We ran HSE06 on r²SCAN geometries on a Ga atom (bonded to 4 O at 1.82 to 1.92 Å) in amorphous InGaO_x (In/Ga = 3/1) (quenched, defect-free, sample ID 1) (remark: such values missed their lab check; a learned potential made the glass) and found that its quadrupole coupling C_Q of ⁷¹Ga is 18.4 MHz.
When a Ga atom (bonded to 4 O; 3.49 Å from the defect) at an O vacancy holding one H (charge +1; as H on metal; the missing O was bonded to 1 Ga and 3 Zn; nearest metals Zn at 1.8 Å, Zn at 1.9 Å, Zn at 2.6 Å, Ga at 3.0 Å and In at 3.4 Å) in a-InGaZnO₄ is calculated with HSE06 on r²SCAN geometries (remark: such values missed their lab check; a learned potential made the glass), the quadrupole coupling C_Q of ⁷¹Ga is -11.5 MHz.
When a Ga atom (bonded to 4 O; 3.79 Å from the defect) at interstitial H (charge +1; as a hydroxyl; nearest metals Zn at 2.4 Å, Zn at 2.4 Å, In at 2.7 Å, In at 3.4 Å and Ga at 3.5 Å) in non-crystalline In–Ga–Zn oxide with [In]:[Ga]:[Zn] = 2:2:1 is calculated with HSE06 on r²SCAN geometries (remark: such values missed their lab check; a learned potential made the glass), the quadrupole coupling C_Q of ⁷¹Ga is -20.5 MHz.
When a Ga atom (bonded to 5 O; 3.99 Å from the defect) at interstitial H (charge -1; as a hydroxyl; nearest metals Zn at 2.3 Å, Zn at 2.5 Å, Zn at 2.6 Å, In at 2.9 Å and Zn at 2.9 Å) in non-crystalline In–Ga–Zn oxide with [In]:[Ga]:[Zn] = 1:1:2 is calculated with r²SCAN (remark: such values missed their lab check; a learned potential made the glass; it may ionize in a larger cell; metals trap two of the electrons, and in HSE06 such forms are almost never as stable as charge +1; includes a lasting rearrangement of the glass), the quadrupole coupling C_Q of ⁷¹Ga is -22.3 MHz and the field-gradient asymmetry η is 0.63.
When a Ga atom (bonded to 5 O; 3.93 Å from the defect) at an O vacancy holding one H (charge +1; as H on metal; the missing O was bonded to 1 Ga and 3 Zn; nearest metals Ga at 1.7 Å, Zn at 2.1 Å, Zn at 2.1 Å, Zn at 2.3 Å and Ga at 3.0 Å) in non-crystalline In–Ga–Zn oxide with [In]:[Ga]:[Zn] = 1:3:2 is calculated with LAK on r²SCAN geometries (remark: such values missed their lab check; a learned potential made the glass), the quadrupole coupling C_Q of ⁷¹Ga is 33.5 MHz.
We ran r²SCAN on a Ga atom (bonded to 4 O; 3.94 Å from the defect) at an O vacancy (charge +2; the missing O was bonded to 1 Ga and 3 Zn; nearest metals Zn at 1.9 Å, Zn at 2.4 Å, Ga at 2.8 Å, Zn at 3.0 Å and Zn at 3.1 Å) in non-crystalline In–Ga–Zn oxide with [In]:[Ga]:[Zn] = 1:3:6 (remark: such values missed their lab check; a learned potential made the glass) and found that its quadrupole coupling C_Q of ⁷¹Ga is 14.7 MHz and its field-gradient asymmetry η is 0.40.
We ran r²SCAN on a Ga atom (bonded to 4 O; 3.74 Å from the defect) at an O vacancy holding one H (charge -1; as H on metal; the missing O was bonded to 2 In and 1 Ga; nearest metals Ga at 1.8 Å, In at 2.2 Å, In at 2.2 Å, Ga at 3.4 Å and In at 3.5 Å) in non-crystalline In–Ga–Zn oxide with [In]:[Ga]:[Zn] = 2:3:1 (remark: such values missed their lab check; a learned potential made the glass; it may ionize in a larger cell; metals trap two of the electrons, and in HSE06 such forms are almost never as stable as charge +1; includes a lasting rearrangement of the glass; the sign means little, as η is near 1) and found that its quadrupole coupling C_Q of ⁷¹Ga is 9.0 MHz and its field-gradient asymmetry η is 1.
We ran HSE06 on r²SCAN geometries on a Ga atom (bonded to 4 O at 1.84 to 1.88 Å) in amorphous In-Ga-Zn oxide (In:Ga:Zn = 2:1:2) (defect-free, quenched sample 4) (remark: such values missed their lab check; a learned potential made the glass) and found that its quadrupole coupling C_Q of ⁷¹Ga is 24.9 MHz.
We ran HSE06 on r²SCAN geometries on a Ga atom (bonded to 4 O at 1.80 to 1.87 Å) in amorphous Ga-Zn oxide (Ga:Zn = 1:1) (defect-free, quenched sample 1) (remark: such values missed their lab check; a learned potential made the glass) and found that its quadrupole coupling C_Q of ⁷¹Ga is 17.2 MHz.
We ran r²SCAN on a Ga atom (bonded to 5 O at 1.84 to 2.27 Å) in non-crystalline In–Ga–Zn oxide with [In]:[Ga]:[Zn] = 2:1:1 (quenched, defect-free, sample ID 3) (remark: such values missed their lab check; a learned potential made the glass) and found that its quadrupole coupling C_Q of ⁷¹Ga is 11.9 MHz and its field-gradient asymmetry η is 0.56.
When a Ga atom (bonded to 4 O; 4.00 Å from the defect) at an O vacancy holding one H (charge -1; as H on metal; the missing O was bonded to 1 In and 2 Ga; nearest metals Ga at 1.9 Å, Ga at 2.0 Å, In at 2.2 Å, In at 3.1 Å and Ga at 3.2 Å) in amorphous In-Ga oxide (In:Ga = 1:1) is calculated with r²SCAN (remark: such values missed their lab check; a learned potential made the glass; it may ionize in a larger cell; metals trap two of the electrons, and in HSE06 such forms are almost never as stable as charge +1), the quadrupole coupling C_Q of ⁷¹Ga is 28.8 MHz and the field-gradient asymmetry η is 0.89.
When a Ga atom (bonded to 4 O; 3.12 Å from the defect) at interstitial H (charge +1; as a hydroxyl; nearest metals Ga at 2.4 Å, Zn at 2.5 Å, Zn at 2.5 Å, Zn at 2.6 Å and Zn at 2.8 Å) in amorphous Ga-Zn oxide (Ga:Zn = 1:2) is calculated with r²SCAN (remark: such values missed their lab check; a learned potential made the glass; includes a lasting rearrangement of the glass), the quadrupole coupling C_Q of ⁷¹Ga is 13.0 MHz and the field-gradient asymmetry η is 0.80.